According to r²SCAN, orthorhombic Mn₃Fe₃Ga₂ [Pmmm, #47] has a net spin moment of 0.00 μ_B/atom.